Calculated properties

## Cd displaced from its lattice site in GaP at −2% strain
GGA-PBEsol results
vacancy–interstitial pair formation energy: 4.33 eV